Computed values

| Crystal | Space group | Functional | Intensity reflection coefficient at 450 nm [%] | Intensity reflection coefficient at 550 nm [%] | Intensity reflection coefficient at 633 nm [%] | Intensity reflection coefficient at 650 nm [%] |
|---|---|---|---|---|---|---|
| Nb5Ge | Cmmm | DFT (r2SCAN) | 52 | 57 | 63 | 64 |
| LaCu | Pnma | DFT (r2SCAN) | 49 | 62 | 64 | 65 |
| Sr$_2$CaIr | Pnma | DFT (r2SCAN) | 46 | 48 | 49 | 48 |
| Y$_2$Rh$_5$AgGe$_2$ | P4/mbm | DFT (r2SCAN) | 47 | 58 | 61 | 61 |
| Ca$_2$AgIn$_5$ | I4/mmm | DFT (r2SCAN) | 80 | 82 | 82 | 82 |
| BaPdCuSn$_2$ | I$\bar{4}$m2 | DFT (r2SCAN) | 43 | 42 | 48 | 50 |
| SrMg$_5$Ge$_2$ | Immm | DFT (r2SCAN) | 56 | 58 | 55 | 54 |
| Sr$_2$Pd$_5$Zn$_4$ | Fmmm | DFT (r2SCAN) | 52 | 58 | 58 | 59 |
| W$_2$Rh$_9$Zn | P4/mmm | DFT (r2SCAN) | 71 | 68 | 65 | 65 |
| Pd$_3$Ga | Cmcm | DFT (r2SCAN) | 55 | 60 | 62 | 63 |
| V$_4$C$_3$As | P6$_3$/mmc | DFT (r2SCAN) | 49 | 55 | 60 | 61 |
| ordered TaW$_{0.75}$Mo$_{0.25}$ | Pmmm | DFT (r2SCAN) | 49 | 48 | 54 | 56 |
| Y$_2$MgRh$_4$Si$_3$ | P$\bar{4}$m2 | DFT (r2SCAN) | 55 | 50 | 53 | 54 |
| Y$_3$Au$_4$Ge$_4$ | Immm | DFT (r2SCAN) | 51 | 51 | 50 | 49 |
| Y$_5$As$_4$S | I4/m | DFT (r2SCAN) | 34 | 33 | 31 | 31 |
| FeGa4Al | I4/mcm | DFT (r2SCAN) | 62 | 62 | 62 | 61 |
| La2PdIn3 | Pmm2 | DFT (r2SCAN) | 46 | 51 | 51 | 52 |
| La8Mg2Al | C2/m | DFT (r2SCAN) | 66 | 68 | 68 | 67 |
| NiCuAs$_2$ | P$\bar{3}$m1 | DFT (r2SCAN) | 62 | 68 | 73 | 73 |
| ThCuIn | F$\bar{4}$3m | DFT (r2SCAN) | 44 | 50 | 50 | 51 |
| YbTi$_2$Al$_{20}$ | Fd$\bar{3}$m | DFT (r2SCAN) | 69 | 70 | 71 | 71 |
| La$_2$InSb$_4$ | P$\bar{4}$m2 | r²SCAN+rVV10 | 49 | 45 | 41 | 40 |
| BaLa$_3$Ru | Pmmm | DFT (r2SCAN) | 51 | 52 | 53 | 53 |
| ordered Rb$_{0.5}$Na$_{0.5}$Hg$_2$ | P6/mmm | DFT (r2SCAN) | 40 | 40 | 54 | 55 |
| Pd$_2$AuBi | Fm$\bar{3}$m | DFT (r2SCAN) | 52 | 55 | 54 | 53 |
| MnCo$_2$ | I4/mmm | DFT (r2SCAN) | 51 | 53 | 58 | 58 |
| Y$_3$Ni$_3$Si | C2/m | DFT (r2SCAN) | 51 | 55 | 56 | 56 |
| MgVRuIr | F$\bar{4}$3m | DFT (r2SCAN) | 63 | 66 | 65 | 65 |
| SbAs2 | C2/m | r²SCAN+rVV10 | 60 | 57 | 57 | 58 |
| Yb$_3$SbBr$_3$ | Pm$\bar{3}$m | r²SCAN+rVV10 | 19 | 21 | 19 | 18 |
| Ba$_2$Au$_3$Ga$_4$Al | P$\bar{4}$m2 | DFT (r2SCAN) | 48 | 61 | 62 | 61 |
| Hf2CuGa3 | R-3m | DFT (r2SCAN) | 47 | 49 | 50 | 51 |